Relaxed structures from a DFT study of Ga on Hf's site near the interface of amorphous HfO2 on amorphous In3GaZn2O8

They can include metastable forms and reference structures, such as a clean host or a free molecule. Learned potentials proposed many of the starting structures, and made any amorphous part.

A periodic cell (Ga21Hf79In60O320Zn40, charge -1), relaxed in HSE06:
520
Lattice="11 11 0 -11 11 0 0 0 26.6804" pbc="T T T"
O 4.341 5.793 0.318
In 1.717 9.248 0.265
O 4.351 16.784 0.33
In 1.72 20.244 0.263
O -5.956 11.035 0.528
O 5.046 11.038 0.531
O -7.522 8.291 0.719
O 3.477 8.296 0.714
Ga 0.831 4.079 0.754
Ga 0.834 15.08 0.758
O -0.49 5.4 0.924
O -0.489 16.401 0.923
In -1.36 1.827 0.956
In -1.36 12.826 0.956
O 0.406 7.792 1.119
Zn -5.933 12.89 1.105
Zn 5.067 12.894 1.112
O 0.408 18.789 1.118
O -3.965 5.312 1.434
Zn -4.098 7.399 1.425
Zn 6.901 7.4 1.416
O -3.966 16.314 1.422
O -3.57 9.678 1.47
O 7.425 9.678 1.47
O -2.145 7.36 1.572
O -2.146 18.361 1.565
In -1.391 9.402 1.792
In -1.393 20.405 1.792
O 0.606 2.59 1.917
O 0.698 10.22 1.899
In -9.093 11.943 1.917
In 1.908 11.946 1.93
O 0.608 13.593 1.921
O 0.695 21.219 1.893
O 1.941 5.072 1.961
In -6.149 9.524 1.953
In 4.852 9.527 1.955
O 1.94 16.071 1.972
In 3.657 6.536 2.096
In 3.659 17.533 2.103
Zn -3.786 11.419 2.3
Zn 7.214 11.42 2.302
In -2.101 5.275 2.359
Ga 0.729 6.463 2.401
O -7.44 13.155 2.436
O 3.562 13.158 2.444
Zn -5.064 15.138 2.432
Zn 5.938 15.138 2.444
In -2.103 16.277 2.352
Ga 0.73 17.465 2.403
O -1.765 11.417 2.483
O 9.232 11.418 2.489
O -4.552 13.292 2.509
O 6.447 13.292 2.52
O -1.825 3.213 2.777
O -5.624 7.633 2.761
O 5.375 7.634 2.754
O -1.826 14.215 2.77
O -7.895 10.412 2.917
O 3.11 10.413 2.924
Zn 3.02 3.827 3.261
O 2.115 7.367 3.26
Zn 3.022 14.826 3.278
O 2.114 18.37 3.263
O 4.603 5.044 3.431
O 4.605 16.043 3.443
O -5.244 10.712 3.546
O 5.762 10.711 3.552
O -0.511 5.987 3.659
In 1.52 9.257 3.691
O -0.513 16.986 3.657
In 1.518 20.26 3.691
O -0.757 9.104 3.885
Zn -6.807 11.845 3.853
Zn 4.201 11.845 3.857
O -0.759 20.102 3.881
In 0.001 3.338 4.011
Zn -3.233 13.445 3.97
Zn 7.767 13.444 3.982
In 0.003 14.348 4.004
O -3.11 5.624 4.249
O -3.115 16.631 4.236
O 0.64 1.274 4.329
O 0.648 12.282 4.322
In -1.074 11.12 4.527
In 9.921 11.112 4.537
O 1.844 3.998 4.747
In -5.25 6.578 4.668
In 5.747 6.584 4.657
In -1.783 7.393 4.67
In -1.784 18.393 4.669
O 1.844 14.996 4.764
O -3.741 8.097 4.862
O 7.258 8.101 4.869
O -3.01 11.677 4.935
O 7.991 11.679 4.952
In -4.397 9.933 5.314
In 6.608 9.938 5.327
O -7.558 12.294 5.515
O 3.452 12.308 5.518
O -1.205 3.668 5.645
O -1.21 14.675 5.632
O 3.807 6.904 5.671
O -9.182 9.294 5.742
O 1.819 9.292 5.74
O -3.947 14.093 5.68
O 7.056 14.093 5.697
O 3.808 17.899 5.674
Ga -2.929 15.655 5.848
Ga -2.918 4.651 5.863
In 2.585 5.255 6.219
In 2.586 16.257 6.236
O -6.287 9.692 6.319
O 4.714 9.703 6.322
In -9.496 12.079 6.271
In 1.509 12.099 6.267
O -4.705 16.512 6.342
O -4.692 5.516 6.36
Ga -7.681 8.458 6.517
Ga 3.324 8.464 6.514
O -0.373 11.007 6.533
O 10.622 10.994 6.546
O -1.121 7.899 6.555
O -1.12 18.908 6.55
Ga -6.767 11.383 6.923
Ga 4.238 11.396 6.928
In -3.4 12.41 6.945
Zn -5.511 14.583 6.872
Zn 5.498 14.591 6.9
Zn 0.293 9.147 6.98
In 7.604 12.418 6.965
Zn 0.304 20.137 6.998
O -3.582 10.345 7.189
O 7.41 10.354 7.21
O -5.457 12.559 7.391
O 5.546 12.567 7.412
O -2.205 16.3 7.44
O 3.816 4.251 7.491
O -2.196 5.281 7.464
O 1.003 5.488 7.48
O 3.826 15.268 7.511
O 1.007 16.488 7.5
In -0.435 3.941 7.671
In -0.444 14.953 7.653
O 0.832 2.215 7.928
Ga -1.867 7.016 7.944
O -8.287 11.249 7.921
O 2.712 11.267 7.916
O 0.834 13.231 7.931
Ga -1.879 18.032 7.936
O -1.933 2.282 8.081
O -1.938 13.282 8.051
Zn -4.662 6.037 8.185
O 2.792 8.097 8.242
Zn -4.663 17.041 8.165
O 2.776 19.086 8.241
In 10.284 11.54 8.586
In -0.716 11.554 8.573
O -3.477 7.536 8.737
O 7.507 7.542 8.726
O -4.692 15.063 8.791
O 6.317 15.063 8.825
O 0.464 9.743 8.864
O 0.464 20.729 8.886
Zn 1.458 6.701 8.975
Zn 1.46 17.687 9.015
In -3.98 9.651 9.079
In 7.01 9.653 9.096
O -0.603 6.993 9.287
O -0.618 17.997 9.283
Zn -5.593 12.302 9.414
Zn 5.407 12.318 9.435
Zn -8.889 12.893 9.373
Zn 2.11 12.912 9.376
In 4.28 4.443 9.543
In -8.393 9.747 9.546
In 2.597 9.77 9.533
O -5.993 10.373 9.558
O 4.988 10.386 9.572
In 4.271 15.461 9.566
O -1.971 10.018 9.729
O 9.023 10.009 9.747
O -3.72 12.21 9.697
O 7.278 12.222 9.73
In -3.007 14.328 9.719
In -2.987 3.339 9.752
O -0.965 4.202 9.791
O -5.75 6.399 9.84
O 5.238 6.397 9.822
O -1.005 15.205 9.751
O -7.029 13.431 9.889
O 3.96 13.449 9.893
O 2.637 5.633 10.243
Ga -0.506 8.781 10.264
O 2.632 16.633 10.296
Ga -0.51 19.763 10.284
O -0.579 1.145 10.54
O -0.588 12.175 10.523
O 1.301 8.012 10.711
O 2.293 11.438 10.746
Ga -1.25 16.875 10.744
Ga -1.201 5.876 10.775
O -8.704 11.415 10.752
O 1.282 18.992 10.754
In -3.994 7.041 10.976
In 6.97 7.033 10.976
In 3.753 7.154 11.141
O 6.604 9.047 11.146
O -4.351 9.062 11.145
O -3.038 16.238 11.125
O 1.641 2.936 11.18
O -2.991 5.247 11.155
In -2.498 11.555 11.245
In 3.773 18.14 11.191
O -1.838 7.642 11.327
In 8.509 11.55 11.263
O 1.634 13.963 11.262
O -1.879 18.631 11.318
O -7.424 9.119 11.501
O 3.544 9.126 11.526
Ga -5.843 10.102 11.532
Ga 5.133 10.113 11.543
In -0.425 14.019 11.547
In -0.391 2.985 11.582
O -2.525 13.676 11.729
O -2.488 2.678 11.759
Zn -10.248 11.321 11.885
Zn 0.75 11.391 11.884
In -7.452 12.889 11.928
In 3.544 12.919 11.934
O 4.024 4.048 12.104
In 2.014 4.756 12.103
O -0.204 9.682 12.091
O 4.01 15.059 12.135
O -0.187 16.173 12.106
O -0.214 20.629 12.15
O -0.136 5.202 12.166
O -5.585 11.856 12.215
O 5.397 11.87 12.216
In 1.983 15.795 12.201
O -5.54 6.725 12.541
O 5.392 6.735 12.547
In 1.315 8.309 12.784
Zn -2.928 4.191 12.9
Zn -3.025 15.169 12.863
In 1.262 19.193 12.854
O -2.944 10.681 13.027
O 8.028 10.656 13.021
In -1.881 8.781 13.083
In -1.891 19.733 13.098
O -0.178 1.49 13.165
O 2.592 6.576 13.153
O -0.197 12.546 13.164
Ga 5.018 16.068 13.247
O 2.692 17.592 13.174
Ga 4.933 5.087 13.281
O -8.386 11.967 13.565
O 2.569 12.042 13.568
O -5.817 9.824 13.664
O 5.175 9.847 13.665
O 6.416 15.038 13.776
O -4.66 15.065 13.789
O 1.232 3.909 13.95
O -0.303 7.469 13.852
O -0.337 18.323 13.851
Zn -5.135 8.023 14.002
Zn 5.86 8.039 13.988
O 7.716 7.742 14.143
O -3.266 7.756 14.123
O 1.063 15.101 14.057
Ga -0.31 16.482 14.133
Hf -4.651 11.391 14.215
Hf 6.359 11.392 14.208
Zn -7.656 10.299 14.339
Zn 3.338 10.403 14.327
O -1.794 4.583 14.418
Hf -0.02 5.561 14.371
O -1.923 15.587 14.385
O 2.238 8.767 14.639
Hf 1.196 2.001 14.695
Zn -1.202 11.702 14.705
Zn 9.802 11.712 14.724
Hf 1.149 13.14 14.673
O 2.183 19.696 14.721
O 4.312 5.314 15.019
O 4.4 16.285 14.981
O -5.765 12.917 15.103
O 5.221 12.916 15.09
Hf 3.135 7.008 15.354
O 0.493 10.944 15.379
O -10.488 10.952 15.398
O 8.08 11.441 15.387
O -2.933 11.473 15.384
Hf 3.156 17.914 15.4
Zn -2.696 6.728 15.585
Zn -2.614 17.696 15.566
O -0.549 2.437 15.672
O -6.097 7.937 15.699
O 4.894 7.981 15.685
O -0.564 13.402 15.696
O 1.489 5.911 15.816
Hf -5.145 14.909 15.779
Hf 5.844 14.888 15.759
O -0.849 16.911 16.145
O -5.147 10.743 16.172
O 5.869 10.759 16.179
O -8.529 13.378 16.23
O 2.478 13.368 16.187
O 1.905 16.663 16.245
O -0.984 5.951 16.25
O -7.874 10.721 16.281
O 3.126 10.713 16.289
Hf -1.737 3.865 16.442
O -4.014 5.435 16.386
O -3.48 13.846 16.392
O 7.502 13.798 16.39
Hf -1.68 14.908 16.39
O -4.045 16.487 16.374
Hf -9.608 9.719 16.696
Hf 1.367 9.756 16.672
Hf -6.649 12.212 16.838
Hf 4.338 12.216 16.832
O -3.356 7.939 17.078
O 7.679 7.937 17.067
Hf -5.188 8.936 17.215
Hf 5.842 8.932 17.2
O 2.482 7.83 17.259
Hf 7.797 11.917 17.316
Hf -3.195 11.959 17.313
O -6.33 14.397 17.329
O 4.67 14.409 17.324
O -0.203 8.299 17.381
O 2.547 18.941 17.36
O -0.187 19.265 17.371
O 0.149 4.121 17.599
Hf 0.651 6.427 17.636
O 0.142 15.116 17.621
Hf 0.644 17.35 17.62
O -1.517 10.708 17.664
O 9.495 10.693 17.663
Hf 2.031 3.325 17.907
Hf 2.052 14.388 17.851
O -2.351 4.663 18.227
O -2.315 15.708 18.171
O -1.744 2.084 18.253
Hf -3.909 6.033 18.348
Hf -1.955 8.834 18.347
O -5.039 12.289 18.308
O 5.948 12.282 18.314
O -1.756 13.095 18.274
Hf -3.887 17.034 18.338
Hf -1.922 19.814 18.338
O 5.329 7.406 18.438
O -5.681 7.399 18.453
O -6.487 9.917 18.547
O 4.518 9.903 18.52
O -3.767 10.038 18.522
O 7.24 10.04 18.521
O -9.694 10.685 18.488
O 1.296 10.698 18.469
O 2.191 5.195 18.708
O -7.624 12.901 18.678
O 3.364 12.924 18.656
O 2.198 16.128 18.863
O 0.911 2.151 19.127
O 0.917 13.177 19.11
Hf -0.498 0.576 19.231
Hf -0.5 11.603 19.22
O -4.997 15.809 19.299
O 5.992 15.813 19.325
Hf -0.933 3.689 19.435
Hf -7.411 8.166 19.357
Hf 3.643 8.17 19.396
Hf -5.748 14.006 19.435
Hf 5.239 14.006 19.435
Hf -0.93 14.698 19.439
O -0.297 5.896 19.506
O -2.638 7.2 19.499
O -0.298 16.879 19.528
O -2.629 18.21 19.505
O 1.528 7.748 19.759
O 1.496 18.741 19.811
O -0.967 9.506 19.996
Hf -5.077 10.718 20.041
Hf 5.902 10.72 20.019
O -0.968 20.518 20.003
Hf -8.483 11.685 20.087
Hf 2.495 11.725 20.075
O -4.173 13.447 20.517
O 6.826 13.443 20.507
Hf 1.545 5.804 20.628
O -1.151 1.956 20.709
O -2.265 4.51 20.743
O 3.644 6.576 20.655
O -8.261 9.728 20.747
O 2.725 9.754 20.739
O -6.47 12.054 20.728
O 4.513 12.059 20.712
O -1.163 12.963 20.709
O -2.311 15.525 20.701
Hf 1.528 16.8 20.669
O 3.638 17.621 20.689
O 5.073 9.048 20.904
O -5.881 9.079 20.942
O 0.504 4.012 21.033
O -10.34 11.207 21.008
O 0.645 11.218 20.997
Hf -1.684 6.357 21.137
O -6.685 14.707 21.146
O 0.441 15.018 21.094
Hf -1.687 17.349 21.139
Hf 0.722 9.107 21.183
O 4.326 14.705 21.159
Hf 0.72 20.094 21.207
O 7.313 10.645 21.39
O -3.631 10.673 21.382
O -8.68 12.943 21.715
O 2.304 12.959 21.718
O 0.119 6.999 21.882
O 0.097 18.001 21.925
Hf -3.499 14.5 21.992
Hf 7.482 14.498 21.987
Hf 0.341 2.165 22.07
O -2.942 7.623 22.1
Hf 0.316 13.171 22.084
O -2.944 18.618 22.107
Hf 4.401 5.504 22.227
Hf 4.403 16.513 22.223
O -4.578 5.227 22.388
O -4.583 16.22 22.389
O 2.268 5.653 22.532
Hf -7.075 9.15 22.587
Hf 3.909 9.165 22.592
Hf -6.833 13.161 22.648
O 2.274 16.647 22.561
Hf -2.773 9.537 22.66
Hf 8.214 9.534 22.666
Hf 4.154 13.171 22.651
O 1.974 8.58 22.819
O -0.76 9.419 22.798
O 1.977 19.579 22.834
O -0.773 20.426 22.805
O -2.13 5.384 23.084
O -6.787 11.05 23.123
O 4.211 11.059 23.12
O -2.141 16.355 23.073
O -2.116 2.636 23.28
O -6.183 7.383 23.289
O 4.802 7.392 23.271
O -4.794 13.373 23.263
O 6.196 13.372 23.261
O -2.092 13.624 23.278
O 4.044 4.061 23.635
O 4.049 15.066 23.641
O 0.606 0.692 23.723
O 0.612 11.688 23.729
O 0.424 3.26 23.817
Hf -3.726 6.6 23.799
Hf 1.353 6.883 23.813
O 0.431 14.259 23.837
Hf -3.725 17.593 23.796
Hf 1.356 17.885 23.828
O -3.703 8.658 24.267
O 7.289 8.655 24.268
O -2.371 10.921 24.252
O 8.619 10.926 24.254
Hf -1.282 4.228 24.548
O -7.784 12.841 24.562
O 3.215 12.845 24.568
Hf -1.275 15.226 24.553
Hf -0.474 10.262 24.688
Hf -3.451 12.71 24.669
Hf 7.539 12.718 24.673
Hf -0.483 21.266 24.689
O 3.757 9.223 24.845
O -0.055 5.925 24.91
O -7.237 9.217 24.852
O -4.853 11.205 24.943
O 6.142 11.207 24.944
O -0.058 16.923 24.916
O -5.228 5.815 25.008
O 5.765 5.819 24.998
O 2.817 6.324 25.038
O 2.817 17.325 25.061
O 0.599 8.521 25.24
O 0.591 19.523 25.244
Hf 1.175 1.918 25.256
Hf -6.864 11.131 25.26
Hf 4.135 11.137 25.264
Hf 1.176 12.916 25.264
O -2.955 3.517 25.493
O -2.575 6.257 25.486
O -2.957 14.515 25.482
O -2.574 17.255 25.478
Hf 3.851 4.354 25.6
Hf -6.498 7.405 25.585
Hf 4.498 7.41 25.578
Hf 3.854 15.352 25.605
Hf -3.692 9.904 26.073
Hf 7.304 9.908 26.074
O -0.147 0.591 26.194
O -0.401 3.136 26.212
O -1.69 9.16 26.221
O -0.145 11.584 26.197
O -0.404 14.134 26.22
O -1.695 20.164 26.22
O 2.166 3.526 26.279
Zn -4.234 4.699 26.309
O 2.168 14.525 26.288
Zn -4.236 15.696 26.299
Hf -0.966 7.119 26.363
O -5.735 14.211 26.416
O 5.27 14.2 26.41
Hf -0.968 18.122 26.363
O -8.618 11.3 26.502
O 2.385 11.303 26.51
O -4.948 8.318 26.561
O 6.047 8.32 26.556
O -3.04 11.972 26.627
O 7.958 11.974 26.631
